1. tetragonal ordered Sn0.75Ge0.25 (No. 122): DFT-HSE06 (remark: doubtful: it includes the strain energy of another functional's geometry) formation energy from the elements 0.18 eV atom⁻¹